[hybrid DFT (HSE06)] Ga2Ge3O9 (Cm): formation energy = -1.76 eV/atom
[r2SCAN+rVV10] CsAlTiO4 (Pna21): formation energy = -3.10 eV/atom
[DFT (r2SCAN)] Na2MnO2 (Immm): formation energy = -1.70 eV/atom
[DFT (r2SCAN)] HP-Bi2O3: formation energy = -1.25 eV/atom; vs lab value: Bi2O3 (monoclinic, P21/c): formation enthalpy = -574 kJ/mol, or -1.19 eV/atom (298 K)
[DFT (r2SCAN)] Rb10Pt9S14 (P63/mmc): formation energy = -0.91 eV/atom
[DFT-PBEsol] YScSe3 (Pnma): formation energy = -1.81 eV/atom
[DFT (r2SCAN)] Os2N (P63/mmc): formation energy = 0.75 eV/atom
[DFT (r2SCAN)] MgBeSi (P63/mmc): formation energy = 0.01 eV/atom
[DFT-PBEsol] PbLuMn2Te8 (P4mm): formation energy = -0.31 eV/atom
[hybrid DFT (HSE06)] InGe3As3Se (F222): formation energy = -0.10 eV/atom
[r2SCAN+U] KNiO2 (C2/m): formation energy = -1.25 eV/atom
[r2SCAN+U] TlPbCuSiO4 (P21): formation energy = -1.76 eV/atom
[r2SCAN+rVV10] CaMgSn2S4 (R-3m): formation energy = -1.19 eV/atom
[DFT (r2SCAN)] Na4F (Cmcm): formation energy = -1.12 eV/atom
[vdW-DF3-opt2] CsMgInS3 (Cmcm): formation energy = -1.13 eV/atom
[DFT (r2SCAN)] AgCrP2S6 (P312): formation energy = -0.47 eV/atom
[r2SCAN+rVV10] BaPdP2O7 (C2/m): formation energy = -2.37 eV/atom
[r2SCANh] ZnTiN2 (P3m1): formation energy = -1.05 eV/atom
[rev-vdW-DF2] AlGeSe3 (R-3): formation energy = -0.55 eV/atom
[hybrid DFT (HSE06)] MgZn2N2 (Pmma): formation energy = -0.19 eV/atom
[DFT (r2SCAN)] Hg3FeS4 (Pmm2): formation energy = -0.27 eV/atom
[rev-vdW-DF2] SiP2S (Pmmn): formation energy = -0.23 eV/atom
[DFT (r2SCAN)] Na5Ge3 (P63/mcm): formation energy = 0.02 eV/atom
[r2SCAN+rVV10] (C2H6)(CH4)(AsClF2)·2HF (P1): formation energy = -0.79 eV/atom
[DFT (r2SCAN)] Hf8C3N2 (C2/m): formation energy = -1.16 eV/atom
[hybrid DFT (HSE06)] CuGaGe2Te6 (C222): formation energy = -0.19 eV/atom
[r2SCAN+U] NiSb2O4 (P42/mbc): formation energy = -1.45 eV/atom
[DFT (r2SCAN)] Na3TlF6 (Pna21): formation energy = -2.62 eV/atom
[optB86b-vdW] Mg4BiSb2Te (R-3m): formation energy = -0.43 eV/atom
[DFT (r2SCAN)] SrGa2Si4 (Cmc21): formation energy = -0.25 eV/atom
[DFT (r2SCAN)] LiAl2 (P63/mmc): formation energy = -0.06 eV/atom
[DFT (r2SCAN)] BePtS2 (P-4m2): formation energy = -0.86 eV/atom